Simulation summary

A platinum atom occupying a copper lattice site in B2 PdCu (x_Pt = 3.12%) was studied in r²SCAN+SOC (remark: doubtful), where its density of states within about 0.4 eV of the Fermi level equals 0.979 states/eV per atom.
Within HSE03, a sheet of Zr2Se3Te (Cm) (1 layer) (remark: doubtful: this k-mesh is coarse for a metal) is found to have an ionization potential of 5.4 eV.
Mg2Ni3In (P6_3/mmc) was studied in HSE (remark: doubtful: it includes the strain energy of another functional's geometry), where its formation energy equals -0.2 eV/atom.
Within PET-MAD-S 1.6 (machine-learned potential), WTa6 (C2/m) is found to have an elastic Debye temperature of 205.2 K.
Within HSE, CdZnGe2As4 (I-4) is found to have a formation energy of -0.2 eV/atom.
the Ti3AuAl2 (110) surface (P4/mmm) (d_slab = 6.0 Å) was studied in r²SCAN+SOC, where its density of states within about 0.2 eV of the Fermi level equals 1.098 states/eV per atom.
Within r²SCAN, WPt8 (I4/mmm) is found to have a lattice constant a of 8.395 Å, a lattice constant c of 3.914 Å, a density of 21.01 g/cm³, a mean distance to the nearest neighbour of 2.730 Å and a mean distance from Pt to its 12 nearest neighbours of 2.794 Å.
Within HSE, a strontium atom occupying a zirconium lattice site in CdI2-type zirconium ditelluride (substitution level 1/9) (remark: doubtful: it includes the strain energy of another functional's geometry) is found to have a substitution energy of 1.2 eV.
Within PET-OMAD-S (machine-learned potential), YScCTe (P6_3mc) is found to have an elastic constant C44 of 72.38 GPa, a Poisson's ratio (Hill average) of 0.244, a longitudinal speed of sound in a polycrystal of 5.477 km/s, a transverse speed of sound in a polycrystal of 3.188 km/s and an elastic Debye temperature of 390.6 K.
Within r²SCAN+D3(BJ), a sheet of Eu3Bi2S4F4 (I4/mmm) (1 layer) is found to have a magnetic moment of 1.6 μB/atom.
An aluminum atom occupying a hafnium lattice site in HfSnS4 (Imma) (substitution level 1/4) was studied in r²SCAN, where its lattice constant a equals 7.111 Å, its lattice constant b equals 7.400 Å, its lattice constant c equals 10.45 Å, its mean distance from the doped site to its 6 nearest neighbours equals 2.445 Å and its change in volume per atom equals -2.390 %.
Within GGA-PBEsol, cesium hexachlorostannate (P-3m1) (remark: doubtful) is found to have a hole mass (harmonic mean over directions) of 2.540 m_e.
the HfTiAuCu (110) surface (P4mm) (d_slab = 11.6 Å) was studied in HSE, where its work function equals 4.5 eV.
CaLa2RuO6 (P2_1/c) was studied in r²SCAN, where its lattice constant a equals 5.695 Å, its lattice constant b equals 5.897 Å and its lattice constant c equals 9.865 Å.
the CaPt3Si (100) surface (I4mm) (d_slab = 6.0 Å) was studied in SevenNet-l3i5 (machine-learned potential), where its surface energy equals 1.3 J/m2.
Within DD-r²SCANH, NbVO5 (P2_1/m) is found to have a calculated band gap of 3.8 eV.
Within r²SCAN+SOC, a hafnium atom occupying a titanium lattice site in TiTa4 (R-3m) (substitution level 1/7) is found to have a density of states within about 0.4 eV of the Fermi level of 1.422 states/eV per atom.
A selenium atom occupying a chlorine lattice site in Cs2AgAuCl2Br4 (I4/mmm) (substitution level 1/8) was studied in r²SCAN+D4, where its net spin moment of the cell equals 1 μB and its largest spin moment on one atom equals 0.596 μB.
Within AM05, a neutral germanium monovacancy (site 3 of 4) in Ge2Si3C2 (Cm) (calculated in a cell of 42 atoms) is found to have a density of states within about 0.4 eV of the Fermi level of 0.226 states/eV per atom.
Within rev-vdW-DF2, ZrNbTe4 (C2/m) is found to have a density of states within about 0.4 eV of the Fermi level of 0.572 states/eV per atom.
Within MACE-MPA-0 (machine-learned potential), Mg4As3P5 (P1) is found to have a shear modulus (Hill average) of 16.22 GPa, a Young's modulus (Hill average) of 44.32 GPa, a highest zone-centre vibration of the computed cell of 369.8 cm⁻¹, an energy of mixing from MgP2 and MgAs2 in the Pna21 structure of 27.07 meV/atom, a Poisson's ratio (Hill average) of 0.366 and a longitudinal speed of sound in a polycrystal of 5.363 km/s.
Within HSE, the (110) surface of Mg4Rh5Ge (P4/mmm) (8.6 Å film) is found to have a density of states within about 0.2 eV of the Fermi level of 0.455 states/eV per atom.
Within r²SCAN, the (100) surface of KScRu2O6 (Imm2) (11.3 Å film) is found to have a surface energy of 1.2 J/m2.
the indium arsenate (100) surface (I4_1/amd) (d_slab = 10.3 Å) was studied in GGA-PBEsol, where its surface energy equals 0.5 J/m2.
Within r²SCAN, a bismuth atom occupying a ruthenium lattice site in ruthenium dioxide (Pa-3) (x_Bi = 12.5%) is found to have a lattice constant a of 4.934 Å, a mean distance from the doped site to its 6 nearest neighbours of 2.238 Å and a change in volume per atom of 5.994 %.
A neutral fluorine monovacancy (6-fold site) in Cs2HgF5 (P4/mmm) (pure-element reservoirs, 32-atom supercell) was studied in PET-MAD-S 1.6 (machine-learned potential), where its formation energy equals 1.5 eV.
Within r²SCAN+D3(BJ), a nitrogen atom occupying an oxygen lattice site (site 1 of 3) in double perovskite Ca2AlTaO6 (substitution level 1/24) is found to have a net spin moment of the cell of 1 μB and a largest spin moment on one atom of 0.631 μB.
Within HISS, the AgCuF3 (100) surface (Pnma) (d_slab = 11.1 Å) (remark: doubtful) is found to have a magnetic moment of 0.2 μB/atom.
Within CAM-B3LYP, a neutral oxygen monovacancy (site 6 of 7) in lithium titanium pyrophosphate (P2_1) (calculated in a cell of 44 atoms) (remark: doubtful) is found to have a calculated widest gap near the Fermi level of 6.696 eV.
the Ga5PAs3Sb (010) surface (Imm2) (d_slab = 4.0 Å) was studied in HSE03, where its electron affinity equals 3.6 eV.
Within LDA, a neutral platinum-on-yttrium antisite (6-fold site) in Y2Pt5Cu5 (Pmmm) (calculated in a cell of 24 atoms) is found to have a density of states within about 0.4 eV of the Fermi level of 0.530 states/eV per atom.
Within GGA-PBEsol, the MgIrZn2 (100) surface (I4/mmm) (d_slab = 3.8 Å) is found to have a surface energy of 1.3 J/m2.